{"formula": "NiCo₂Si₆(101̄0) surface", "sg": "P3̄m1", "case": "13.2 Å thick", "xc": "PBE", "average nearest-neighbour interatomic distance [angstrom]": 2.293, "slab thickness between the outermost nuclei [angstrom]": 11.96, "separation of the closest pair of atoms [angstrom]": 2.264}
{"formula": "MoNbAs₂(112̄0) surface", "sg": "P6̄m2", "case": "7.9 Å thick", "xc": "PBEsol", "average nearest-neighbour interatomic distance [angstrom]": 2.513, "slab thickness between the outermost nuclei [angstrom]": 7.158, "separation of the closest pair of atoms [angstrom]": 2.399}
{"formula": "Lu(0001) surface", "sg": "P6₃/mmc", "case": "8.2 Å thick", "xc": "PBE", "average nearest-neighbour interatomic distance [angstrom]": 3.369, "slab thickness between the outermost nuclei [angstrom]": 5.381, "separation of the closest pair of atoms [angstrom]": 3.369}
{"formula": "Heusler SnMnNi₂(110) surface", "case": "8.4 Å thick", "xc": "PBEsol", "average nearest-neighbour interatomic distance [angstrom]": 2.504, "slab thickness between the outermost nuclei [angstrom]": 6.908, "separation of the closest pair of atoms [angstrom]": 2.453}
{"formula": "Sc2GaN3", "sg": "I4/mmm", "case": "(110) surface, 8.8 Å film", "xc": "PBEsol", "average nearest-neighbour interatomic distance [angstrom]": 2.127, "slab thickness between the outermost nuclei [angstrom]": 6.596, "separation of the closest pair of atoms [angstrom]": 2.071}
{"formula": "rutile VO₂(001) surface", "sg": "P4₂/mnm", "case": "4.2 Å thick", "xc": "PBEsol", "average nearest-neighbour interatomic distance [angstrom]": 1.801, "slab thickness between the outermost nuclei [angstrom]": 2.709, "separation of the closest pair of atoms [angstrom]": 1.792}
{"formula": "Mo₃S₅Se", "sg": "Cm", "case": "two-dimensional crystal, 1 monolayer", "xc": "PBE+D3(BJ)", "average nearest-neighbour interatomic distance [angstrom]": 2.414, "thickness d from the bottommost to the topmost atom [angstrom]": 3.315, "unit-cell parameter a [angstrom]": 3.174, "b-axis lattice constant [angstrom]": 16.48}
{"formula": "InBi", "sg": "P4/nmm", "case": "(100) surface, 7.3 Å film", "xc": "PBEsol", "average nearest-neighbour interatomic distance [angstrom]": 3.195, "slab thickness between the outermost nuclei [angstrom]": 4.821, "separation of the closest pair of atoms [angstrom]": 3.133}
{"formula": "Al₂GaSb₂As(100) surface", "sg": "Imm2", "case": "10.7 Å thick", "xc": "r²SCAN", "average nearest-neighbour interatomic distance [angstrom]": 2.516, "slab thickness between the outermost nuclei [angstrom]": 9.125, "separation of the closest pair of atoms [angstrom]": 2.414}
{"formula": "B2 FeCo(110) surface", "sg": "Pm3̄m", "case": "6.0 Å thick", "xc": "PBE", "average nearest-neighbour interatomic distance [angstrom]": 2.427, "slab thickness between the outermost nuclei [angstrom]": 4.042, "separation of the closest pair of atoms [angstrom]": 2.388}
{"formula": "AlInPt(110) surface", "sg": "F4̄3m", "case": "8.8 Å thick", "xc": "PBE", "average nearest-neighbour interatomic distance [angstrom]": 2.598, "slab thickness between the outermost nuclei [angstrom]": 7.181, "separation of the closest pair of atoms [angstrom]": 2.506}
{"formula": "AlAu₂", "case": "thin (110)-oriented layer, ca. 9 Å thick, outermost aluminum exchanged for zinc", "xc": "LDA", "average nearest-neighbour interatomic distance [angstrom]": 2.680, "thickness d from the bottommost to the topmost atom [angstrom]": 7.064, "shortest interatomic distance between a substituted site and the remainder of the film [angstrom]": 2.711}
{"formula": "ordered CdS₀.₆Se₀.₄(100) surface", "sg": "I4̄m2", "case": "6.3 Å thick", "xc": "r²SCAN", "average nearest-neighbour interatomic distance [angstrom]": 2.531, "slab thickness between the outermost nuclei [angstrom]": 4.692, "separation of the closest pair of atoms [angstrom]": 2.475}
{"formula": "ordered Hf₀.₅Zr₀.₅S₂", "sg": "C2/m", "case": "two-dimensional crystal, 1 monolayer", "xc": "PBE+D3(BJ)", "average nearest-neighbour interatomic distance [angstrom]": 2.548, "thickness d from the bottommost to the topmost atom [angstrom]": 2.917, "unit-cell parameter a [angstrom]": 3.635, "b-axis lattice constant [angstrom]": 6.291}
{"formula": "ordered PtGe₀.₅Si₀.₅(010) surface", "sg": "Pmc2₁", "case": "6.1 Å thick", "xc": "PBE", "average nearest-neighbour interatomic distance [angstrom]": 2.387, "slab thickness between the outermost nuclei [angstrom]": 4.514, "separation of the closest pair of atoms [angstrom]": 2.330}
{"formula": "NiCoFe(112̄0) surface", "sg": "P3m1", "case": "4.0 Å thick", "xc": "PBE", "average nearest-neighbour interatomic distance [angstrom]": 2.358, "slab thickness between the outermost nuclei [angstrom]": 2.143, "separation of the closest pair of atoms [angstrom]": 2.318}
{"formula": "AlOCl", "sg": "Pmmn", "case": "two-dimensional crystal, 2L", "xc": "PBE+D3(BJ)", "average nearest-neighbour interatomic distance [angstrom]": 2.014, "thickness d from the bottommost to the topmost atom [angstrom]": 12.86, "mean spacing of neighbouring layers [angstrom]": 7.833}
{"formula": "ordered In₀.₅Ga₀.₂₅Al₀.₂₅Sb(010) surface", "sg": "Cm", "case": "11.4 Å thick", "xc": "PBE", "average nearest-neighbour interatomic distance [angstrom]": 2.733, "slab thickness between the outermost nuclei [angstrom]": 9.795, "separation of the closest pair of atoms [angstrom]": 2.663}
{"formula": "ordered HgS₀.₅Te₀.₅(112̄0) surface", "sg": "R3m", "case": "8.8 Å thick", "xc": "PBEsol", "average nearest-neighbour interatomic distance [angstrom]": 2.560, "slab thickness between the outermost nuclei [angstrom]": 7.518, "separation of the closest pair of atoms [angstrom]": 2.478}
{"formula": "AlNiAg(110) surface", "sg": "I4mm", "case": "8.5 Å thick", "xc": "PBE", "average nearest-neighbour interatomic distance [angstrom]": 2.486, "slab thickness between the outermost nuclei [angstrom]": 6.544, "separation of the closest pair of atoms [angstrom]": 2.326}
{"formula": "AlCo(112̄0) surface", "sg": "R3̄m", "case": "5.4 Å thick", "xc": "PBEsol", "average nearest-neighbour interatomic distance [angstrom]": 2.394, "slab thickness between the outermost nuclei [angstrom]": 4.228, "separation of the closest pair of atoms [angstrom]": 2.327}
{"formula": "HfNF(001) surface", "sg": "P1̄", "case": "15.9 Å thick", "xc": "PBE", "average nearest-neighbour interatomic distance [angstrom]": 2.096, "slab thickness between the outermost nuclei [angstrom]": 14.89, "separation of the closest pair of atoms [angstrom]": 1.964}
{"formula": "BiSb₃S₂Te₄(010) surface", "sg": "Cm", "case": "6.3 Å thick", "xc": "LDA", "remark": "doubtful: the cells may differ in a second way, such as a distortion that only some of them made, so their differences needn't come from the stated change", "average nearest-neighbour interatomic distance [angstrom]": 2.698, "slab thickness between the outermost nuclei [angstrom]": 5.392}
{"formula": "MnP-type IrSi(001) surface", "sg": "Pnma", "case": "6.3 Å thick", "xc": "PBEsol", "average nearest-neighbour interatomic distance [angstrom]": 2.372, "slab thickness between the outermost nuclei [angstrom]": 5.258, "separation of the closest pair of atoms [angstrom]": 2.363}
{"formula": "ordered GaSe₀.₅S₀.₅", "sg": "C2/m", "case": "two-dimensional crystal, 2L", "xc": "PBE+D3(BJ)", "average nearest-neighbour interatomic distance [angstrom]": 2.392, "thickness d from the bottommost to the topmost atom [angstrom]": 12.85, "mean spacing of neighbouring layers [angstrom]": 7.917}
{"formula": "CsCdBr3", "sg": "P63/mmc", "case": "(10-10) surface, 19.8 Å film", "xc": "r²SCAN", "average nearest-neighbour interatomic distance [angstrom]": 2.988, "slab thickness between the outermost nuclei [angstrom]": 17.93, "separation of the closest pair of atoms [angstrom]": 2.763}
{"formula": "Zr₂HfN₃(010) surface", "sg": "C2/m", "case": "14.4 Å thick", "xc": "PBEsol", "average nearest-neighbour interatomic distance [angstrom]": 2.203, "slab thickness between the outermost nuclei [angstrom]": 12.68, "separation of the closest pair of atoms [angstrom]": 2.112}
{"formula": "HfTiN", "sg": "Cmmm", "case": "(010) surface, 11.2 Å film", "xc": "PBEsol", "average nearest-neighbour interatomic distance [angstrom]": 2.114, "slab thickness between the outermost nuclei [angstrom]": 10.33, "separation of the closest pair of atoms [angstrom]": 2.069}
{"formula": "ordered ReSi₀.₅Ge₀.₅(100) surface", "sg": "P2₁", "case": "9.7 Å thick", "xc": "PBE", "average nearest-neighbour interatomic distance [angstrom]": 2.480, "slab thickness between the outermost nuclei [angstrom]": 8.702, "separation of the closest pair of atoms [angstrom]": 2.441}
{"formula": "ordered HgS₀.₂Se₀.₄Te₀.₄(112̄0) surface", "sg": "R3m", "case": "6.6 Å thick", "xc": "PBEsol", "average nearest-neighbour interatomic distance [angstrom]": 2.624, "slab thickness between the outermost nuclei [angstrom]": 5.095, "separation of the closest pair of atoms [angstrom]": 2.465}
{"formula": "BaN₂(010) surface", "sg": "C2/c", "case": "6.5 Å thick", "xc": "r²SCAN", "average nearest-neighbour interatomic distance [angstrom]": 1.698, "slab thickness between the outermost nuclei [angstrom]": 5.183, "separation of the closest pair of atoms [angstrom]": 1.195}
{"formula": "ordered Mg₀.₅Zn₀.₅O(112̄0) surface", "sg": "R3m", "case": "6.5 Å thick", "xc": "r²SCAN", "average nearest-neighbour interatomic distance [angstrom]": 1.902, "slab thickness between the outermost nuclei [angstrom]": 4.879, "separation of the closest pair of atoms [angstrom]": 1.852}